Crystal & Symmetry & Theory & Formation energy [eV atom⁻¹] \\
\hline
Li$_{2}$CdGeSe$_{2}$S$_{2}$ & P1, #1 & DFT-HSE06 & -0.92 \\